Calculated properties

* half-Heusler HfPtPb (F-43m): DFT-r2SCAN cell length a 6.435 Å, ρ 14.48 g/cc, mean NN distance 2.786 Å, minimum atomic pair distance r_min 2.786 Å
* Ti5In11 (P4mm), Hg substituting for In (site 1 of 7), 1 in 22: DFT-r2SCAN cell length a 4.254 Å, c lattice constant 18.07 Å, average bond length at the dopant site (12 nearest neighbors) 3.092 Å, lattice volume change on a per-atom basis -0.126 %
* Cl1 H1 Lu1, F-for-H substitution (F_H) in a sheet, 1/8 substitution: DFT-r2SCAN cell length a 3.655 Å, thickness d from the bottommost to the topmost atom 6.035 Å, average bond length at the dopant site (4 nearest neighbors) 2.234 Å, relative change in area per atom 1.655 %
* ScGaN2 (P3m1), Si substituting for Ga, 1 in 9: DFT-r2SCAN cell length a 3.375 Å, c lattice constant 5.245 Å, average bond length at the dopant site (4 nearest neighbors) 1.800 Å, lattice volume change on a per-atom basis -0.266 %
* yttrium germanide YGe (C2/c): DFT-r2SCAN cell length a 5.826 Å, cell length b 5.826 Å, c lattice constant 11.15 Å
* Pb3 S2 Se1 (C2/c): DFT-r2SCAN cell length a 7.396 Å, cell length b 12.83 Å, c lattice constant 7.401 Å, ρ 7.670 g/cc, mean NN distance 2.984 Å, conventional unit cell angle β 109.5 °
* RhIr2Te6 (C2/m), Sb substituting for Ir, 1 in 12: DFT-r2SCAN cell length a 20.11 Å, cell length b 4.042 Å, c lattice constant 5.475 Å, average bond length at the dopant site (6 nearest neighbors) 2.929 Å, lattice volume change on a per-atom basis 1.952 %
* Fe2Al3Si (Fd-3m), Cu substituting for Al, 1 in 12: DFT-r2SCAN cell length a 10.63 Å, average bond length at the dopant site (14 nearest neighbors) 2.737 Å, lattice volume change on a per-atom basis -1.066 %
* HfSn3O8 (Cm): DFT-r2SCAN cell length a 15.16 Å, cell length b 3.197 Å, c lattice constant 10.65 Å
* scandium telluride ScTe2 (C2/m), Ti-for-Sc substitution (Ti_Sc), 1/10 substitution: DFT-r2SCAN cell length a 7.171 Å, cell length b 13.72 Å, c lattice constant 3.992 Å, average bond length at the dopant site (8 nearest neighbors) 2.986 Å, lattice volume change on a per-atom basis -1.028 %
* calcium zinc nitride Ca2ZnN2 (I4/mmm), Cu-for-Zn substitution (Cu_Zn), 1/5 substitution: DFT-PBEsol cell length a 3.535 Å, c lattice constant 12.44 Å, average bond length at the dopant site (2 nearest neighbors) 1.818 Å, lattice volume change on a per-atom basis -0.998 %
* BeZnTe2 (Pmn21), Sb substituting for Te (next to 3 Be and 1 Zn), 1 in 16: DFT-r2SCAN cell length a 4.146 Å, cell length b 8.325 Å, c lattice constant 5.884 Å, average bond length at the dopant site (4 nearest neighbors) 2.474 Å, lattice volume change on a per-atom basis -0.334 %
* rhenium molybdenum oxide Re3MoO12 (Pmmm), vanadium-for-Re substitution (site 1 of 2), 1/6 substitution: DFT-r2SCAN cell length a 3.810 Å, cell length b 5.300 Å, c lattice constant 10.60 Å, average bond length at the dopant site (6 nearest neighbors) 1.875 Å, lattice volume change on a per-atom basis -0.291 %
* intermetallic Cu3Al (C2/m): DFT-r2SCAN cell length a 5.104 Å, cell length b 7.414 Å, c lattice constant 3.523 Å, ρ 7.490 g/cc, mean NN distance 2.552 Å, average distance from Al to its 12 nearest neighbors 2.575 Å
* intermetallic Rh5Sn (C2/m): DFT-r2SCAN cell length a 8.667 Å, cell length b 3.907 Å, c lattice constant 5.488 Å, ρ 11.91 g/cc, mean NN distance 2.680 Å, conventional unit cell angle β 108.2 °
* zirconium nickel silicide ZrNi2Si2 (I4/mmm), Ga-for-Si substitution (Ga_Si), 10% Ga-doped: DFT-r2SCAN cell length a 3.761 Å, c lattice constant 9.670 Å, average bond length at the dopant site (5 nearest neighbors) 2.338 Å, lattice volume change on a per-atom basis 0.880 %
* C1 Si1 Zr2 (Pmn2_1): DFT-PBEsol cell length a 3.214 Å, cell length b 7.164 Å, c lattice constant 5.218 Å, ρ 6.152 g/cc, mean NN distance 2.337 Å, minimum atomic pair distance r_min 2.303 Å
* calcium tin sulfide Ca2SnS4 (Pbam): DFT-HSE06 cell length a 7.073 Å, cell length b 11.45 Å, c lattice constant 3.943 Å, ρ 3.403 g/cc, mean NN distance 2.619 Å, minimum atomic pair distance r_min 2.477 Å; vs measured: Ca2SnS4 (orthorhombic, Pnma): density = 2.9256 g/cm³ (calculated from X-ray cell)
* In3Ga2AlSb6 (P2), Mg substituting for Ga, 1 in 4: DFT-r2SCAN cell length a 6.363 Å, cell length b 6.354 Å, c lattice constant 10.12 Å, average bond length at the dopant site (4 nearest neighbors) 2.790 Å, lattice volume change on a per-atom basis 1.164 %
* calcium bismuth oxide Ca4Bi2O (I4/mmm), N-for-O substitution (N_O), 1/5 substitution: DFT-r2SCAN cell length a 4.753 Å, c lattice constant 16.45 Å, average bond length at the dopant site (4 nearest neighbors) 2.365 Å, lattice volume change on a per-atom basis 0.343 %
* Ag3Al5 (P4mm): DFT-r2SCAN cell length a 2.875 Å, c lattice constant 15.76 Å
* intermetallic Au5AgGa (P4/mmm), Li-for-Ga substitution (Li_Ga), 1/4 substitution: DFT-r2SCAN cell length a 4.134 Å, c lattice constant 7.293 Å, average bond length at the dopant site (8 nearest neighbors) 2.562 Å, lattice volume change on a per-atom basis -1.107 %
* Heusler Rh2CuSn: DFT-r2SCAN cell length a 6.154 Å, ρ 11.06 g/cc, mean NN distance 2.665 Å, minimum atomic pair distance r_min 2.665 Å; vs measured: a = 6.146 Å (L21 Heusler, powder, 298 K)
* rubidium lithium chloride RbLiCl2 (P4/nmm), Br-for-Cl substitution (Br_Cl) (4-fold site), 6.25% Br-doped: DFT-HSE06 cell length a 4.814 Å, c lattice constant 9.281 Å, average bond length at the dopant site (4 nearest neighbors) 2.632 Å, lattice volume change on a per-atom basis 1.412 %